- hexagonal InSn (P6̄m2): RPA@r2SCAN formation energy per atom 0.1 eV atom⁻¹
- trigonal Ru₂Se₆Sr (P3̄1m): DFT (PBEsol) formation energy per atom -0.5 eV atom⁻¹
- orthorhombic B₂In₂Ru₃ (Cmmm): r2SCAN+SOC formation energy per atom -0.1 eV atom⁻¹
- As₂SSb₂Te₅, freestanding sheet: rev-vdW-DF2 (remark: doubtful: it includes the strain energy of another functional's geometry) formation energy per atom 0.0 eV atom⁻¹
- monoclinic lithium hydrogen selenide (Cc): RPA@r2SCAN (remark: doubtful: it includes the strain energy of another functional's geometry) formation energy per atom -0.7 eV atom⁻¹
- trigonal B₂InN₂P (P3m1): PET-OMAD-S (machine-learned potential) formation energy per atom -0.1 eV atom⁻¹
- monoclinic AsCa₃Cd₂P₃ (Cm): PET-OMAD-S (machine-learned potential) formation energy per atom -0.8 eV atom⁻¹
- orthorhombic bismuth tantalate: DFT (PBEsol) formation energy per atom -2.3 eV atom⁻¹
- tetragonal Co₃Mn (P4/mmm): DFT (PBEsol) formation energy per atom 0.1 eV atom⁻¹
- monoclinic CdI₂O₂Pb₂ (C2/m): rVV10 formation energy per atom -1.2 eV atom⁻¹
- trigonal AgAu₂CuIn₂ (P3m1): TM (remark: doubtful: it includes the strain energy of another functional's geometry) formation energy per atom 0.0 eV atom⁻¹
- tetragonal GeTaTi (I4/mmm): r2SCAN-L (remark: doubtful: it includes the strain energy of another functional's geometry) formation energy per atom -0.4 eV atom⁻¹
- hexagonal Al₉SrV₂ (P6/mmm): PET-OMat-S (machine-learned potential) formation energy per atom -0.1 eV atom⁻¹
- hexagonal Co₄FePd (P6/mmm): mBEEF (remark: doubtful: it includes the strain energy of another functional's geometry) formation energy per atom 0.0 eV atom⁻¹
- tetragonal Mn₃Pd₁₂Sc (P4/mmm): MACE-MPA-0 (machine-learned potential) formation energy per atom -0.4 eV atom⁻¹
- monoclinic Mg₂O₁₂Pd₂SeTe (C2): r2SCAN+rVV10 formation energy per atom -1.3 eV atom⁻¹